Simulation summary

a single B atom inserted into amorphous Ti35Si22N43 (in one cell, at the most stable site, with nearby atoms N 1.48, Si 2.05, Si 2.14, Ti 2.26, Ti 2.33, Ti 2.52, Ti 2.88 Å away, without zero-point energy) was studied in RPBE on rescaled r2SCAN geometries (remark: not checked against measurements; a learned potential made the glass), where its heat of solution per atom at the most favorable site, relative to α-rhombohedral B equals 0.13 eV. Within PBEsol on rescaled r2SCAN geometries, a single O atom inserted into amorphous Ru50Zr50 (averaged over supercells, no ZPE correction) (remark: not checked against measurements; a most stable site has a host atom moved to another place, and a lower one may have been missed; a learned potential made the glass) is found to have an energy of solution per solute atom at the most favorable site with respect to gas-phase triplet O2 of -4.79 eV.